First-principles data

Na₂ZnSiSe₄ [I-42m]; N12 (remark: without LO-TO splitting); ω_max(Γ): 417 cm-1
In₂BiP [P-4m2]; DFT-LDA; average volume per atom: 30.0 Å^3/atom
V₃Al [P4/mmm], biaxial ε∥ = -0.8%, (100) plane; r²SCAN-L; average volume per atom: 13.7 Å^3/atom
NbIrPb [F-43m]; N12-SX; computed minimum vertical band gap: 2.177 eV
ferrous telluride [Fm-3m]; DFT (PBEsol) (remark: not the ground state); magnetic moment per atom: 1.27 μB per atom
SrPb₂Br₅Cl [Cm]; B1WC; computed minimum vertical band gap: 4.366 eV
MgZnO2 [P4/mmm], +3% uniaxial strain along [110], other dimensions held; hybrid DFT (HSE06); computed electronic band gap: 3.07 eV [experiment: Mg0.5Zn0.5O (alloy): band gap 4.5 eV (film)]
Zr2RuPd [Fm-3m]; DFT (r2SCAN) (remark: without LO-TO splitting); ω_max(Γ): 193 cm-1
Hf3TaP [Pm-3m]; MACE-MPA-0 (machine-learned potential) (remark: without LO-TO splitting); ω_max(Γ): 415 cm-1
TeAsCl [P6₃mc], [1-100] axis strained uniaxially by +1.2%; HSE06+D3; length of lattice vector a: 3.902 Å; unit cell dimension c: 12.34 Å; density: 4.892 g cm⁻³; average nearest-neighbor distance: 2.746 Å; smallest first-neighbour distance of tellurium: 2.738 Å; maximum first-shell Te–neighbour separation r_max: 2.748 Å
NaBa₄AuC₂O₁₀ [I-42m], at 12 gigapascals; hybrid DFT (HSE06); computed minimum vertical band gap: 4.582 eV
YIn₂GaN₄ [Pm]; hybrid DFT (HSE06); length of lattice vector a: 5.503 Å; unit-cell edge length b: 3.510 Å; unit cell dimension c: 6.177 Å; density: 6.183 g cm⁻³; average nearest-neighbor distance: 2.068 Å; β (conventional cell): 90.39 deg